Simulation summary

W2MoSe4Te2 (#156), (0001) biaxial strain, ε∥ = +1.5%, ε⊥ = 0 by HSE06+D3 (remark: doubtful) → hole effective mass (harmonic mean over directions) 0.939 m₀
magnesium metagermanate (#11), P = 4 GPa by r2SCAN+D3(BJ) (remark: doubtful) → hole effective mass (harmonic mean over directions) 4.395 m₀
Pb2Hf2ZrO8 (lead hafnium zirconium oxide) (#12) by TASK → hole effective mass (harmonic mean over directions) 0.816 m₀
lithium niobite (LiNbO2), -1.5% strain applied along the [1-100] axis by PBEsol → hole effective mass (harmonic mean over directions) 0.659 m₀, E(ε) − E(0) 2.963 meV per atom, axial stress under uniaxial loading (tensile positive) -6.394 GPa
TlGaF6 (R-3) by PBEsol (remark: doubtful) → hole effective mass (harmonic mean over directions) 2.876 m₀
C10H8N2S2 (#14), P = 4.5 GPa by r2SCAN+D3(BJ) → hole effective mass (harmonic mean over directions) 1.151 m₀
Sr2MgI6 (strontium magnesium iodide) (#12) by rev-vdW-DF2 → hole effective mass (harmonic mean over directions) 0.733 m₀, G_VRH 5.86 GPa, Young's modulus (Voigt–Reuss–Hill average) 15.21 GPa, VRH Poisson's ratio 0.299
Na2InBiI6 (R3), +0.5% biaxial strain in the (0001) plane by GLLB-SC → hole effective mass (harmonic mean over directions) 0.517 m₀
carbon dioxide (#14) by r2SCAN → hole effective mass (harmonic mean over directions) 1.727 m₀
AlB2N3 (#8) by rev-vdW-DF2 (remark: doubtful) → hole effective mass (harmonic mean over directions) 1.088 m₀
RbMgCuTe2 (rubidium magnesium copper telluride) (#119) by PBEsol (remark: doubtful) → hole effective mass (harmonic mean over directions) 0.476 m₀
aluminum monosulfide (#63), same cell size and shape as GaS by LDA → hole effective mass (harmonic mean over directions) 0.529 m₀
LuAgO2 (lutetium silver oxide) (#194), +2.25% shear, axes [0001] and [1-100] by r2SCAN (remark: doubtful) → hole effective mass (harmonic mean over directions) 1.377 m₀
Ba2UCdO6 (barium uranium cadmium oxide) (#225) by SCAN+rVV10 (remark: doubtful) → hole effective mass (harmonic mean over directions) 1.133 m₀
Pb5S2SeTe2 (I4mm) by LAK → hole effective mass (harmonic mean over directions) 0.381 m₀, median optical transition energy 3.087 eV
4H-silicon carbide (#186) by PBEsol → hole effective mass (harmonic mean over directions) 0.617 m₀ [experimental value: hole mass 1 m_e (4H, density-of-states)]